optB88-vdW//rev-vdW-DF2 predicts that CH2* on PF3-precovered Ru(0001), 2.9 PF3 nm⁻² (supercell area of 1.02 nm²) (remark: the same calculation in rev-vdW-DF2 missed its lab check on clean surfaces) has a formation energy relative to CH4(g) and H2(g) of 0.53 eV and a change in adsorbate binding energy from the clean surface (positive = weakened, negative = strengthened) of 0.03 eV.
PBEsol ΔSCF on HSE06 geometries predicts that an O atom (bonded to 2 Si at 1.60 to 1.61 Å with an angle of 142°; 3.5 Å from the defect's centre; 4.2 Å into the amorphous Si4O5N2 from the other interface) at an N dangling bond (backed by two Si) with O in place of the N (charge 0; 3.6 Å into the amorphous Si4O5N2 from the interface) in a stack of Si4O5N2/Si(001) stack (remark: atoms' shifts narrowly missed their lab check; one small model of the interface) has a XPS binding-energy shift of O 1s from the same atom's defect-free value of -0.12 eV, an initial-state contribution to the O 1s core-level shift relative to the same atom without the defect of -0.17 eV and a final-state contribution to the O 1s core-level shift relative to the same atom without the defect of 0.05 eV.
RPBE on rescaled PBEsol geometries predicts that magnesium as a solute on the (110) face of Mo in Im-3m, cubic (non-reconstructed (5 4 -1) slab, steps ∥ [1-11], 11.5 Å terraces, 8.1 Å of step per Mg atom) (remark: the same calculation in r2SCAN+rVV10 missed its lab check) has an E_terrace − E_step (total energies at the most stable site of each kind, positive if the step is preferred) of 0.36 eV, a change in step line energy upon Mg segregation from the terrace to the step edge of -43 meV/Å, a log10 enrichment factor of the preferred step site over the preferred terrace site from dilute-limit Boltzmann statistics at 25 °C of 6.1, a log10 enrichment factor of the preferred step site over the preferred terrace site from dilute-limit Boltzmann statistics at 200 °C of 3.8 and a log10 enrichment factor of the preferred step site over the preferred terrace site from dilute-limit Boltzmann statistics at 400 °C of 2.7.
HISS + one-dimensional multiphonon theory with HSE06 coupling predicts that a hafnium-site vacancy in HfZrO4 in Pc, monoclinic (N↑ − N↓ equivalent to 0 μB at q = 0 and 1 μB at q = -1) (remark: the same atoms are lower as another defect; a lower electronic state was found; the carrier changes its orbital on the way; one vibration describes it poorly; the host also self-traps holes; other routes probably dominate; such values missed their lab check badly, and real capture can be far faster) has a direct non-radiative multiphonon capture cross-section for holes at 300 K, defect initially in charge state -1 of 7.7e-21 cm².
PBE0-D3(BJ)/SMD//B3LYP-D4 predicts that the aqueous-phase oxidation of Ge(OH)F2-SiH3 (a model cluster for SiGe) with H2O2 at the Ge-Si bond (explicit solvation by 3 extra waters, 1 molar etchant, oxidation in more than one elementary step) (remark: this method missed its lab check) has a Gibbs energy of the fourth intermediate relative to the separated reactants (with the bond broken and nothing in its place, 25 °C) of -37.1 kJ/mol, a Gibbs energy of the fifth transition state relative to the separated reactants (Ge-O forms, O-O breaks and 3 H transfers, 25 °C) of 30.4 kJ/mol and a Gibbs free energy of the product complex relative to the separated reactants at 25 °C of -410.8 kJ mol⁻¹.
r2SCAN gives Ta_i in amorphous Mo2C (largest interstitial voids as initial sites, relaxed, arithmetic mean over sites) (remark: a learned potential made the glass) an atoms-in-molecules (AIM) charge on Ta at the saddle of the easiest diffusion jump of 1.10 e, a V_Bader(Ta) at the lowest-barrier saddle point of 14.2 Å^3, a magnetic moment of Ta at the easiest hop's saddle of 0 μ_B and a first-neighbor distance of Ta at the saddle of the hop with the lowest activation energy of 2.23 Å.
B2GP-PLYP-D3(BJ)//ωB97X-D3(BJ) predicts that gaseous SeMe(OSiMe3) (name: methyl(trimethylsiloxo)selenium) (remark: not checked against measurements; spin-contaminated) has a vertical detachment energy of the anion of 2.93 eV.
r2SCAN gives an O atom (neighbours Zn at 1.84 Å (which has 4 O), Zn at 1.84 Å (4 O), In at 2.11 Å (4 O); H at 2.26 Å; 2.26 Å from the defect) at an O vacancy with one H 4.1 Å away (charge -1; as H on metal; the missing O was bonded to 1 In and 3 Zn; the metals nearest to the vacant site are In at 1.4 Å, Zn at 1.8 Å, Zn at 2.1 Å, Zn at 2.7 Å and Zn at 3.3 Å) in amorphous indium zinc oxide with an atomic In:Zn ratio of 1:3 (remark: such values missed their lab check; a learned potential made the glass; it may ionize in a larger cell; metals trap two of the electrons, and in HSE06 such forms are almost never as stable as charge +1) a C_Q (e²qQ/h) of ¹⁷O of 5.91 MHz and a ηQ of 0.24.